First-principles data

compound; symmetry; system; theory; remark; result
In3GaPAs3; Cm, no. 8; -; HSE; -; computed minimum direct energy gap 0.607 eV
LiInSe2 (lithium indium selenide); I-42d, no. 122; with the lattice vectors of LiGaSe2; r²SCAN; without LO-TO splitting; highest phonon wavenumber at q = 0 (without LO–TO splitting) 419 cm^-1